Computed values

Crystal, Case, Functional, Shortest Si-Ru distance from the solute [Å], Shortest Si-Al distance from the solute [Å], Bader charge of the Si solute [e], Voronoi volume of the Si solute [Å³]
Si substituting for Al at the Σ9 (221)[11̄0] symmetric tilt grain boundary in CsCl-type RuAl, "most energetically favourable site, 1 impurity atom per 0.80 nm²", DFT (r2SCAN), 2.27, 2.75, 0.70, 12.3